Formula  Symmetry  Theory  Formation energy [eV atom⁻¹]
trigonal CdLiRbO₂  P3m1, #156  RPA@r2SCAN  -1.5
hexagonal SnZr₃  P6₃/mmc, #194  PET-OMAD-S (machine-learned potential)  -0.4
LiAlTe2  P-3m1  PET-MAD-S 1.6 (machine-learned potential)  -0.7
trigonal ordered ZrPtSe₃.₅Te₀.₅  P3m1, #156  rVV10  -0.8